Simulation summary

| crystal | symmetry | method | Fermi-level density of states [per eV per atom] |
|---|---|---|---|
| Ag2Mg | I4/mmm | DFT-r2SCAN | 0.29 |